Simulation summary

Crystal  System  Theory  Remark  Result
germanium-I  point defect Nb_Ge  r2SCAN meta-GGA  this charge state isn't settled  nearest-neighbour Nb–Ge distance, charge state -2 2.72 Å; Δr(Nb) from the lattice site, q = -2 1.21 Å
zinc-blende Ge0.5Si0.5  point defect Nb_Si  HSE06 hybrid DFT  -  nearest-neighbour Nb–Ge distance, charge state +1 2.49 Å; Δr(Nb) from the lattice site, q = +1 0.91 Å; nearest-neighbour Nb–Ge distance, charge state 0 2.49 Å; Δr(Nb) from the lattice site, q = 0 0.64 Å; nearest-neighbour Nb–Ge distance, charge state -1 2.49 Å; Δr(Nb) from the lattice site, q = -1 0.12 Å